With PBEsol+DMFT, we obtain for HfTiGe (space group P4/nmm) (+2% biaxial strain in the (110) plane) a maximum long-time d-shell magnetic moment in the paramagnetic phase of 0.289 Bohr magnetons, a maximum equal-time d-shell moment of 1.658 Bohr magnetons and a quasiparticle mass enhancement factor m*/m_b of 1.230.
Calculations on Co2Pd3Ni3 (space group Pm) with PBEsol+DMFT yield a maximum long-time d-shell magnetic moment in the paramagnetic phase of 1.761 Bohr magnetons and a maximum equal-time d-shell moment of 1.937 Bohr magnetons.
Calculations on Cs2LiCrH6 (space group P-3m1) (on the lattice of Rb2LiCrH6) with PBEsol+DMFT yield a maximum long-time d-shell magnetic moment in the paramagnetic phase of 3.273 Bohr magnetons and a maximum equal-time d-shell moment of 3.453 Bohr magnetons.
With PBEsol+DMFT, we obtain for Ni2SnSb (space group P-6m2) a maximum long-time d-shell magnetic moment in the paramagnetic phase of 0.064 Bohr magnetons, a maximum equal-time d-shell moment of 0.963 Bohr magnetons and a quasiparticle mass enhancement factor m*/m_b of 1.231.